According to DFT (r2SCAN), ZnO:Ti (P63mc, [Ti] = 2.6×10²¹ cm⁻³, 6.25% of Zn sites) (neutral dopants on a regular lattice, r2SCAN cell of the dopant-free crystal, SOC off) (remark: not checked against measurements) has a mean energy of the minority-spin Ti d level in the conduction band (above the valence band edge) of 4.70 eV, a bottom of the minority-spin Ti d level in the conduction band (above the valence band edge) of 4.29 eV, a top of the minority-spin Ti d level in the conduction band (above the valence band edge) of 5.25 eV, an occupation of the minority-spin Ti d state in the CB of 0.0 % and a share on Ti of the minority-spin Ti d level in the conduction band of 70 %.